Simulation summary

At the r²SCAN+U level, LiCoP2O7 (C2) shows a magnetic moment of 0.0 μB per atom.
At the GGA-PBEsol level, Sc2SbSe (R-3m, no. 166) shows a magnetic moment of 0.0 μB per atom.
At the a fit to the RPA's screening (on r²SCAN's bands) level, TaAlO4 (C2/m, no. 12) shows an inverse range of the dielectric screening of 1.40 Å⁻¹.
At the r²SCAN level, PdSe (P42/m) shows a shear modulus of 25 GPa and an E of 69 GPa.